Computed values

crystal; space group; functional; result
Cu2Ge; Fm-3m; HISS; volume 15.1 Å³/atom
Ga2PN; P4/mmm; OFR2; "density of states within about 0.2 eV of the Fermi level 0.425 states/eV per atom; mean Fermi velocity 5.365 10⁵ m/s"
LaAgInGa2; Imm2; PET-OMAD-S (machine-learned potential); volume 21.6 Å³/atom
Rb3Cr3Se2S4; P1; HISS; "largest spin moment on one atom 3.117 μB; energy of mixing from RbCrSe2 and RbCrS2 in the R3m structure 10.03 meV/atom"